Calculated properties

formula & space group & method & net moment [μB per atom] \\
\hline
Sc6IrCo & I4/mmm & DFT-PBEsol & 0.23 \\